r²SCAN on PBEsol geometries run on Mo₈₀N₂₀ (amorphous), quenched from the melt (remark: a learned potential made the glass) finished: approximate molybdenum share of the summed partial densities of states at the Fermi energy = 97 %, approximate nitrogen share of the summed partial densities of states at the Fermi energy = 3 %